DFT results

The reaction Zr* + 4 F* + 4 HNMe2(g) → Zr vacancy + Zr(NMe2)4(g) + 4 HF(g) at a top Zr atom (originally bonded to 6 F) on ZrF4 (amorphous) (periodic surface cell, 1.39 nm² in area) was studied in rev-vdW-DF2//r2SCAN+rVV10 (remark: r2SCAN+rVV10 missed its lab check on which materials etch; one site of one small amorphous model), where its overall reaction energy per atom removed equals 7.09 eV. Within r2SCAN+rVV10, initially bare Ir(100), after adsorbing 0.9 O per nm² (1.18 nm² cell) is found to have a mean Bader charge before the modification (surface Ir bonded to 1 O of the added atoms) of -0.06 e, a mean Bader charge after the modification (surface Ir bonded to 1 O of the added atoms) of 0.32 e, a mean length of the intact back bonds to Ir before the modification (surface Ir bonded to 1 O of the added atoms) of 2.673 Å and a mean length of the intact back bonds to Ir after the modification (surface Ir bonded to 1 O of the added atoms) of 2.730 Å. Within r2SCAN on HSE06 geometries, the complex formed by a manganese-on-gallium substitution and interstitial nitrogen in wurtzite GaN (charge -1, spin 2, about Cs symmetry, nucleus: Ga with 4 N at 1.91 to 1.97 Å, 3.26 Å from the atom with the most spin) (remark: the isotropic part lacks core polarization; in a test radical the isotropic part was over 25% off the all-electron value) is found to have an isotropic ⁶⁹Ga hyperfine coupling a of 9.13 MHz and an axial ⁶⁹Ga hyperfine coupling b (A∥ = a + 2b) of 0.70 MHz. Within r2SCAN+rVV10//rev-vdW-DF2, Cu(P(CH3)3)Cp adsorbed on Al/Cu-terminated η2-CuAl(001) (axes b < c < a) (remark: the same calculation in rev-vdW-DF2 missed its lab check) is found to have a formation energy (against Cu(P(CH3)3)Cp(g)) of -2.04 eV and a formation energy (against Cu(s), CH4(g), PH3(g) and H2(g)) of 6.54 eV. The recoil ejection of MoF from the surface of one-layer MoS2 with 8.6 S atoms per nm² replaced by F (one trajectory at a recoil energy of 10.65 eV, collective outward-normal kick to MoF including bridging ligands, 3 Mo-S, 2 Mo-F and 2 F-Mo surface bonds, Mo 1.90 Å below the highest atom, 1.40 nm² cell, 0 K, departing species defined as the kicked atoms and any ligands hanging on them, excluding any that split off) was studied in r2SCAN molecular dynamics, where its magnetic moment within the departing fragment's atomic spheres (at 14.28 fs) equals 1.53 μB, its magnetic moment within the departing fragment's atomic spheres (at 31.21 fs) equals 2.80 μB, its magnetic moment within the departing fragment's atomic spheres (at 50.66 fs) equals 2.90 μB, its magnetic moment within the departing fragment's atomic spheres (at 69.76 fs) equals 3.26 μB, its magnetic moment within the departing fragment's atomic spheres (at 89.37 fs) equals 3.34 μB and its magnetic moment within the departing fragment's atomic spheres (at 112.15 fs) equals 3.32 μB. An O atom (bonded to 1 Ga and 3 Zn at 1.91 to 2.14 Å) in amorphous Ga-Zn-O with Ga:Zn = 1:5 (defect-free, melt-quenched sample 7) was studied in r2SCAN with semicore states (remark: such values missed their lab check; a learned potential made the glass), where its quadrupole coupling C_Q of ¹⁷O equals -2.53 MHz. Within DFT-HSE06, a barium-on-lanthanum substitution in hexagonal La2O3 (space group P-3m1, #164) (remark: the carriers may be the host's own; a charge may not be stable; not checked against measurements) is found to have a highest stable charge of 2 e. Within PBEsol + Kubo-Greenwood, amorphous Ru72Al18O10 (melt-quenched, atoms at rest) (remark: the same calculation in r2SCAN missed its lab check on glasses; its elements have begun to separate, so it may depend on the cell's size; a learned potential made the glass) is found to have a residual resistivity of 134 μΩ cm. gaseous Cu(hfac)2⁺ (cation of: bis(hexafluoroacetylacetonato)copper) was studied in ωB97M-V//ωB97X-D3(BJ) (remark: a ground state's spin is unsure), where its ground-state spin multiplicity equals 3. Within transition-state theory on r2SCAN+rVV10 with PBEsol's prefactor, a single Ga adatom on the Pd(111) surface (remark: this method missed its lab check on barriers; the slab's magnetism may be an artefact) is found to have a rate per path of hopping in the easiest direction (25 °C) of 2.5e+09 s⁻¹, a rate per path of hopping in the easiest direction (100 °C) of 9.9e+09 s⁻¹, a rate per path of hopping in the easiest direction (250 °C) of 4.8e+10 s⁻¹ and a rate per path of hopping in the easiest direction (400 °C) of 1.2e+11 s⁻¹. Within DFT-PBEsol, ZrO2 (polar orthorhombic, No. 29) doped with Zn and Mo on 6.25% and 6.25% of the cation sites respectively (zero stress, one Zr28Zn2Mo2O64 SQS supercell, best unconstrained minimum-energy path found for switching 32 f.u.) (remark: not checked against measurements; the saddle is unconfirmed; its saddle is one of uniform reversal) is found to have a switching barrier of 11.8 meV per formula unit. Within RPBE-D3//r2SCAN+rVV10, Sn(NMe2)4 adsorbed on Si(100)-(2×1), with one F on each dimer atom (coverage 0.85 per nm², reacted: split into SnC6H18N3F (with F from the surface, unbound) and C2H6N (on Si), 1 Sn-N bond opened) (remark: not checked against measurements; other products may be lower) is found to have a reactive adsorption energy from the gas (negative if exothermic) of -1.07 eV. Within DFT-r2SCAN, the recoil ejection of N from the surface of bare β-Si3N4(10-10) (N atom 0.02 Å below the topmost atom, with 3 N-Si bonds to the surface, recoil along the outward surface normal, 1.32 nm² cell, 0 K) (remark: not checked against measurements) is found to have a frozen-atom removal energy (to take neutral N far away with every atom frozen) of 9.84 eV. Within ωB97M-V/C-PCM//B3LYP-D4, Si cluster model Si(SiH3)3-H undergoing Si-H oxidation by aqueous HO2⁻ (4 extra explicit H2O, [etchant] = 1 M, multistep oxidation pathway) (remark: this method missed its lab check; probably too high, as this functional overestimates saddles with a long O-O bond) is found to have a Gibbs energy barrier at 25 °C (largest rise from the reactants or any minimum reached first) of 92.0 kJ/mol and a log10 of the Eyring rate per bond in s⁻¹ (25 °C, 1 mol/L of etchant) of -3.3. Within optB88-vdW//rev-vdW-DF2, the reaction TiCpCl3* → TiCl3* + (Cp)* on Al-terminated Al3Ti(110) precovered with 7.1 CH3 per nm² (1.4 nm² cell) (remark: the same calculation in rev-vdW-DF2 missed its lab check on clean surfaces' barriers; the layer has a lower arrangement that the search missed; the program warned about an electronic state; the layer rearranges into a lower form than its reference; the search may have missed a lower arrangement of the layer; the layer is metastable; only an estimate, as no saddle converged) is found to have an energy of the transition state relative to the gas-phase reactant of 3.13 eV. Within RPBE, diffusion of the interstitial H along the coincidence interface of NiAl(110) with Si-terminated 3C-SiC(111) (10:14 coincidence cell, rotation angle 10.9°, SiC strained by 1.4% and -0.6%) (remark: the same calculation in r2SCAN missed its lab check; an idealized interface) is found to have a segregation energy from the same defect in bulk NiAl (negative if bound) of -0.57 eV. Pd on C's site in Si2CN4 (space group Aea2) (with chemical potentials relative to the elements of 0 eV for Pd and 0 eV for C) was studied in r2SCAN with HSE06 band edges (remark: the host itself is unstable; the chemical potentials are unsure; not converged with the cell's size; not checked against measurements), where its formation energy with Fermi level at valence band top (charge +2) equals 4.88 eV, its formation energy with Fermi level at valence band top (charge +1) equals 4.88 eV, its formation energy with Fermi level at valence band top (charge 0) equals 6.30 eV, its formation energy with Fermi level at valence band top (charge -1) equals 9.00 eV, its formation energy with Fermi level at valence band top (charge -2) equals 12.55 eV and its formation energy with Fermi level in mid gap equals 6.11 eV. The complex formed by a beryllium-on-gallium substitution and a nitrogen-on-arsenic substitution in zinc-blende AsGa (charge -1, atom: N with 1 Be at 1.77 Å and 3 Ga at 2.06 to 2.07 Å, part of the defect) was studied in HSE06 ΔSCF on r2SCAN geometries (remark: such values missed their lab check; one k-point can split like atoms by about 0.3 eV), where its core-level N 1s binding-energy shift (relative to N on As's site at charge 0) equals -0.38 eV. Within DFT-r2SCAN, the complex formed by the fluorine interstitial and the oxygen interstitial in zinc-blende Si0.5Ge0.5 (an ordered alloy, charge +1, Cs symmetry, local vibrational mode: the 3rd highest of 5, mainly a stretch of Ge-O) is found to have a share of the mode's kinetic energy (on the defect's O) of 0.57, a share of the mode's kinetic energy (on a Si 1.61 Å from the defect's O) of 0.28, a share of the mode's kinetic energy (on a Ge 1.84 Å from the defect's O) of 0.11, a share of the mode's kinetic energy (on the defect's F) of 0.02 and an angle of the motion from a ⟨110⟩ direction (for the defect's O) of 6 degrees. Within PW6B95-D3(BJ)//ωB97X-D3(BJ), the gas-phase abstraction Cu(iPr-amd) + O → Cu(CH3CH(CH2)NC(CH3)NCH(CH3)CH3) + OH (iPr-amd: N,N'-diisopropylacetamidinate) (remark: the same calculation in ωB97M-V missed its lab check on transition metals' reaction enthalpies) is found to have a reaction enthalpy at 298 K of -41.2 kJ/mol. Within PBEsol on rescaled r2SCAN geometries, a freestanding [110]-oriented nanowire, 0.44 nm in diameter, of AlMo3 (space group Pm-3n, #223) (longitudinal transport at 300 K, one 7-atom Al2Mo5 unit per period) (remark: not checked against measurements; functionals differ widely on its moments; very sensitive to the Fermi level) is found to have a ballistic conductance (Fermi level shifted by -0.2 eV) of 0.794 G₀, a ballistic conductance (Fermi level shifted by -0.1 eV) of 1.28 G₀, a ballistic conductance (Fermi level shifted by +0.1 eV) of 0.937 G₀ and a ballistic conductance (Fermi level shifted by +0.2 eV) of 0.998 G₀. The complex formed by a nitrogen-on-oxygen substitution and a vacant oxygen site in monoclinic HfO2 (space group P21/c, #14) (4-fold Hf-coordinated O site (mean distance 2.20 Å) and 3-fold Hf-coordinated O site (mean distance 2.08 Å), total magnetic moment 1 μB for q = 0 and 0 μB for q = -1, metastable configuration for q = -1) was studied in HISS (remark: such values missed their lab check), where its relaxation energy (charge 0, from the geometry of charge -1) equals 1.10 eV, its Huang Rhys factor (charge 0, from the geometry of charge -1) equals 36, its effective phonon energy (charge 0, along the 0/-1 configuration coordinate) equals 25 meV, its relaxation energy (charge -1, from the geometry of charge 0) equals 1.03 eV, its Huang Rhys factor (charge -1, from the geometry of charge 0) equals 34 and its effective phonon energy (charge -1, along the 0/-1 configuration coordinate) equals 24 meV. A Zn atom (bonded to 3 O; 2.55 Å from the defect) at interstitial H (charge -1; as a hydroxyl; nearest metals Zn at 2.5 Å, Zn at 2.6 Å, Ga at 2.6 Å, Zn at 2.7 Å and Zn at 3.0 Å) in amorphous phase of In-Ga-Zn-O with 5:1:6 cation stoichiometry was studied in HSE06 on r2SCAN geometries (remark: such values missed their lab check; a learned potential made the glass; it may ionize in a larger cell; metals trap two of the electrons, and in HSE06 such forms are almost never as stable as charge +1; includes a lasting rearrangement of the glass), where its quadrupole coupling C_Q of ⁶⁷Zn equals -13.9 MHz. The complex formed by a germanium-on-silicon substitution and the sodium interstitial in α-quartz O2Si (space group P3221, #154) (charge 0, spin 1/2, about C1 symmetry, nucleus: O with 2 Si at 1.61 Å, 3.63 Å from the atom with the most spin) was studied in r2SCAN on HSE06 geometries (remark: this charge is never the stable one), where its quadrupole coupling eQVzz/h of ¹⁷O equals -5.21 MHz and its net spin on the atom (in its Voronoi cell) equals 0.019 electrons.